DFT results

WC predicts that orthorhombic HgMg3Te2Se2 (Amm2) (remark: doubtful: it includes the strain energy of another functional's geometry) has a mixing energy relative to HgMg3Te4 and HgMg3Se4 in the Amm2 structure of 13.81 meV per atom.